First-principles data

Task: estimate the r2SCAN+U result for CaMnO(BO3) (Pnma, orthorhombic).
Answer: stiffness matrix element C11 158 GPa, stiffness matrix element C12 51.4 GPa, stiffness matrix element C13 87.4 GPa, stiffness matrix element C22 229 GPa, stiffness matrix element C23 114 GPa and stiffness matrix element C33 298 GPa

Task: estimate the r²SCAN result for VAu (C2/m, monoclinic).
Answer: stiffness matrix element C44 46.3 GPa, stiffness matrix element C55 56.0 GPa, stiffness matrix element C66 65.1 GPa, stiffness matrix element C15 -0.8 GPa, stiffness matrix element C25 -2.4 GPa and stiffness matrix element C35 -5.9 GPa

Q: What does r²SCAN give for Mn5Fe (Cmmm, orthorhombic)?
A: The stiffness matrix element C44 is 50.2 GPa, the stiffness matrix element C55 is 113 GPa and the stiffness matrix element C66 is 110 GPa.

Task: estimate the r2SCAN+U result for PdCrF6 (R-3, rhombohedral).
Answer: stiffness matrix element C11 84.3 GPa, stiffness matrix element C12 12.4 GPa, stiffness matrix element C13 44.8 GPa, stiffness matrix element C33 111 GPa, stiffness matrix element C44 52.8 GPa and stiffness matrix element C14 -23.4 GPa

Q: What does r2SCAN+rVV10 give for Rb2LiLuBr6 (Fm-3m, cubic)?
A: The stiffness matrix element C11 is 39.9 GPa, the stiffness matrix element C12 is 14.9 GPa and the stiffness matrix element C44 is 13.3 GPa.

Task: estimate the r²SCAN result for Ba6Re2ON6 (R-3, rhombohedral).
Answer: stiffness matrix element C11 113 GPa, stiffness matrix element C12 50.7 GPa, stiffness matrix element C13 31.7 GPa, stiffness matrix element C33 78.0 GPa, stiffness matrix element C44 22.4 GPa and stiffness matrix element C14 4.2 GPa

Task: estimate the r²SCAN result for Rh3Ir5 (Pmm2).
Answer: stiffness matrix element C11 656 GPa, stiffness matrix element C12 145 GPa, stiffness matrix element C13 231 GPa, stiffness matrix element C22 653 GPa, stiffness matrix element C23 230 GPa and stiffness matrix element C33 555 GPa

Task: estimate the r²SCAN result for Sr2AuGe2Si (Fmmm, orthorhombic).
Answer: stiffness matrix element C11 160 GPa, stiffness matrix element C12 21.3 GPa, stiffness matrix element C13 47.0 GPa, stiffness matrix element C22 95.5 GPa, stiffness matrix element C23 18.3 GPa and stiffness matrix element C33 163 GPa

Task: estimate the r²SCAN result for Ca2Ir2InGa3 (Cm, monoclinic).
Answer: stiffness matrix element C46 3.1 GPa

Q: What does r²SCAN give for BaYPt2Zn2 (P-3m1, trigonal)?
A: The stiffness matrix element C11 is 112 GPa, the stiffness matrix element C12 is 78.0 GPa, the stiffness matrix element C13 is 53.4 GPa, the stiffness matrix element C33 is 78.6 GPa, the stiffness matrix element C44 is 18.6 GPa and the stiffness matrix element C14 is 3.0 GPa.

Q: What does r²SCAN give for YSc3Ga4 (P4/mmm)?
A: The stiffness matrix element C11 is 149 GPa, the stiffness matrix element C12 is 16.3 GPa, the stiffness matrix element C13 is 70.2 GPa, the stiffness matrix element C33 is 97.4 GPa, the stiffness matrix element C44 is 66.6 GPa and the stiffness matrix element C66 is 12.0 GPa.

Q: What does r²SCAN give for AgCuF3 (P21/c)?
A: The stiffness matrix element C46 is 2.1 GPa.

Task: estimate the r2SCAN+U+rVV10 result for FrTiCl3 (C2/m, monoclinic).
Answer: stiffness matrix element C44 5.9 GPa, stiffness matrix element C55 5.8 GPa, stiffness matrix element C66 10.3 GPa, stiffness matrix element C15 -0.1 GPa, stiffness matrix element C25 0.2 GPa and stiffness matrix element C35 0.5 GPa

Q: What does r2SCAN+U give for Ni2MnRhO6 (R3, rhombohedral)?
A: The stiffness matrix element C11 is 339 GPa, the stiffness matrix element C12 is 147 GPa, the stiffness matrix element C13 is 152 GPa, the stiffness matrix element C33 is 303 GPa, the stiffness matrix element C44 is 125 GPa and the stiffness matrix element C14 is -10.8 GPa.

Task: estimate the r²SCAN result for ZrPd4Au4 (I4/mmm, tetragonal).
Answer: stiffness matrix element C11 258 GPa, stiffness matrix element C12 107 GPa, stiffness matrix element C13 140 GPa, stiffness matrix element C33 210 GPa, stiffness matrix element C44 68.1 GPa and stiffness matrix element C66 35.2 GPa

Q: What does r²SCAN give for ScNi3P2 (C2/m, monoclinic)?
A: The stiffness matrix element C11 is 322 GPa, the stiffness matrix element C12 is 120 GPa, the stiffness matrix element C13 is 132 GPa, the stiffness matrix element C22 is 296 GPa, the stiffness matrix element C23 is 133 GPa and the stiffness matrix element C33 is 255 GPa.

Task: estimate the r²SCAN result for Pd2Ag2Ga7 (C2/m).
Answer: stiffness matrix element C11 164 GPa, stiffness matrix element C12 79.4 GPa, stiffness matrix element C13 66.2 GPa, stiffness matrix element C22 140 GPa, stiffness matrix element C23 82.2 GPa and stiffness matrix element C33 117 GPa

Q: What does r2SCAN+U give for Ca2LaMoO6 (P-1, triclinic)?
A: The stiffness matrix element C44 is 56.1 GPa, the stiffness matrix element C55 is 58.5 GPa, the stiffness matrix element C66 is 68.5 GPa, the stiffness matrix element C14 is -2.3 GPa, the stiffness matrix element C15 is 11.2 GPa and the stiffness matrix element C16 is 5.2 GPa.

Q: What does r²SCAN give for UGe2 (Cmmm, orthorhombic)?
A: The stiffness matrix element C11 is 171 GPa, the stiffness matrix element C12 is 54.8 GPa, the stiffness matrix element C13 is 59.4 GPa, the stiffness matrix element C22 is 94.0 GPa, the stiffness matrix element C23 is 57.1 GPa and the stiffness matrix element C33 is 153 GPa.

Task: estimate the r2SCAN+rVV10 result for SrNb3Se6 (P6_3/mcm, hexagonal).
Answer: stiffness matrix element C11 133 GPa, stiffness matrix element C12 37.9 GPa, stiffness matrix element C13 26.5 GPa, stiffness matrix element C33 86.6 GPa and stiffness matrix element C44 24.1 GPa

Q: What does r²SCAN give for Mg2PtSi (P6_3/mmc, hexagonal)?
A: The stiffness matrix element C11 is 242 GPa, the stiffness matrix element C12 is 107 GPa, the stiffness matrix element C13 is 37.5 GPa, the stiffness matrix element C33 is 166 GPa and the stiffness matrix element C44 is 61.0 GPa.

Q: What does r²SCAN give for SrB2O4 (Pbcn)?
A: The stiffness matrix element C11 is 184 GPa, the stiffness matrix element C12 is 65.6 GPa, the stiffness matrix element C13 is 55.9 GPa, the stiffness matrix element C22 is 262 GPa, the stiffness matrix element C23 is 28.9 GPa and the stiffness matrix element C33 is 67.1 GPa.

Task: estimate the r²SCAN result for Sc2SnAs (Cmcm, orthorhombic).
Answer: stiffness matrix element C11 131 GPa, stiffness matrix element C12 40.4 GPa, stiffness matrix element C13 69.7 GPa, stiffness matrix element C22 175 GPa, stiffness matrix element C23 29.8 GPa and stiffness matrix element C33 141 GPa

Q: What does r²SCAN give for Y3Rh2Ga4 (C2/m, monoclinic)?
A: The stiffness matrix element C11 is 149 GPa, the stiffness matrix element C12 is 83.8 GPa, the stiffness matrix element C13 is 51.9 GPa, the stiffness matrix element C22 is 140 GPa, the stiffness matrix element C23 is 86.9 GPa and the stiffness matrix element C33 is 131 GPa.